DFT results

Formula	Symmetry	System	Functional	Density of states within about 0.4 eV of the Fermi energy [states/eV per atom]
TiSnS2Se2	P3m1	point defect P_S (site 2 of 2), 25% P	WC	0.322